Calculated properties

crystal & symmetry & case & method & remark & formation enthalpy [eV atom⁻¹] \\
\hline
tetragonal Be$_{12}$V & I4/mmm & - & PET-OMat-S (machine-learned potential) & - & -0.13 \\
tetragonal MoO$_6$Re & P4/mmm & - & DFT (PBEsol) & doubtful: it includes the strain energy of another functional's geometry & -1.83 \\
tetragonal Pd$_2$TiZn & P4/mmm & - & r2SCAN meta-GGA & doubtful: it includes the strain energy of another functional's geometry & -0.57 \\
WReS$_2$Se$_2$ & R3m & - & DFT-LDA & doubtful: it includes the strain energy of another functional's geometry & -0.56 \\
HfTe$_4$V & - & 2D sheet & DFT (PBEsol) & - & -0.49 \\
orthorhombic P$_3$Ta$_2$ & Pnma & - & LAK & doubtful: it includes the strain energy of another functional's geometry & -0.50 \\
cubic HfO$_6$PbSr$_2$ & Fm$\bar{3}$m & - & SevenNet-l3i5 (machine-learned potential) & - & -2.50 \\
InGa2Sb3 & I-4m2 & - & DFT (PBEsol) & - & -0.09 \\
zincblende Si$_{0.5}$Sn$_{0.5}$ & - & - & DFT-LDA & doubtful: it includes the strain energy of another functional's geometry & 0.15 \\
rhombohedral AsBrHg$_2$ & R3m & - & SevenNet-0 (machine-learned potential) & doubtful: it includes the strain energy of another functional's geometry & -0.20 \\
monoclinic Al$_2$B$_3$P$_5$ & C2 & - & DFT (PBE) & - & -0.33 \\
orthorhombic LiO$_6$YZr$_2$ & Amm2 & - & SevenNet-0 (machine-learned potential) & - & -3.05 \\
monoclinic HfN$_6$TiZr$_4$ & Pm & - & MACE-MPA-0 (machine-learned potential) & - & -1.74 \\
rhombohedral ordered Sc$_{0.5}$Ga$_{0.5}$N & R$\bar{3}$m & - & revPBE & doubtful: it includes the strain energy of another functional's geometry & -0.78 \\
rhombohedral AuFLuP & R3m & - & optB88-vdW & doubtful: it includes the strain energy of another functional's geometry & -1.62 \\
orthorhombic Ir$_2$O$_8$TaV & Cmm2 & - & r2SCAN meta-GGA & - & -1.95 \\